PBE gives the Cu_Ni defect (site 2 of 2) in CoNi2RuSi8 (space group P2/m) (substitution level 1/4) a density of electronic states g(E) within roughly 0.4 eV on either side of the Fermi level of 0.277 states/eV per atom.
PBEsol predicts that the O_N defect (next to 4 Ti and 2 Zr) in N2TiZr (space group P4/mmm) (O doping level: 25%) has a density of electronic states g(E) within roughly 0.4 eV on either side of the Fermi level of 0.497 states/eV per atom.
LDA gives N3Ti2Zr (space group I4/mmm) a density of electronic states g(E) within roughly 0.4 eV on either side of the Fermi level of 0.406 states/eV per atom.
rev-vdW-DF2 predicts that a neutral C vacancy in rock-salt NbC (space group Fm-3m) (32-atom cell) has a density of electronic states g(E) within roughly 0.4 eV on either side of the Fermi level of 0.381 states/eV per atom.
RPBE gives a neutral Sn-on-Zr antisite in ZrSnTe (space group P4/nmm) (24-atom cell) a density of electronic states g(E) within roughly 0.4 eV on either side of the Fermi level of 0.269 states/eV per atom.
GFN1-xTB (tight binding) gives NbS8TaW2 (space group P1) a density of electronic states g(E) within roughly 0.4 eV on either side of the Fermi level of 0.597 states/eV per atom.
BLYP gives CuRu (space group P4/mmm) a density of electronic states g(E) within roughly 0.4 eV on either side of the Fermi level of 1.249 states/eV per atom.
PBE gives Sb substituting for Ge in Ge (space group Ia-3) (12.5% Sb) a density of electronic states g(E) within roughly 0.4 eV on either side of the Fermi level of 0.344 states/eV per atom.
PBE+D3(BJ) predicts that Au3CuSn4 (space group P-3m1) has a density of electronic states g(E) within roughly 0.4 eV on either side of the Fermi level of 0.341 states/eV per atom.
PBE gives In substituting for Mo in MoC (space group P63/mmc) (1 in 18) a density of electronic states g(E) within roughly 0.4 eV on either side of the Fermi level of 0.379 states/eV per atom.
PBEsol predicts that the Ge_Si defect in Si2Tc2Th (space group I4/mmm) (1 in every 10, with +1.6% equibiaxial strain parallel to (001) in the ordered crystal's frame) has a density of electronic states g(E) within roughly 0.4 eV on either side of the Fermi level of 0.869 states/eV per atom.
r2SCAN gives IrO4Ti (space group Cmmm) a density of electronic states g(E) within roughly 0.4 eV on either side of the Fermi level of 0.351 states/eV per atom.
rSCAN gives Ge6NbTa2 (space group C222) a density of electronic states g(E) within roughly 0.4 eV on either side of the Fermi level of 0.326 states/eV per atom.
WC gives S substituting for N (site 3 of 4) in HfTi6N7 (space group I4/mmm) (14.3% S) a density of electronic states g(E) within roughly 0.4 eV on either side of the Fermi level of 0.387 states/eV per atom.
PBE predicts that the Va_Zr^× defect (site 2 of 3) in CN3Zr4 (space group P4/mmm) (32-atom supercell at +2.4% (001) epitaxial strain) has a density of electronic states g(E) within roughly 0.4 eV on either side of the Fermi level of 0.261 states/eV per atom.
r2SCAN gives AuCu3-type LuPd3 (remark: doubtful) a density of electronic states g(E) within roughly 0.4 eV on either side of the Fermi level of 0.445 states/eV per atom.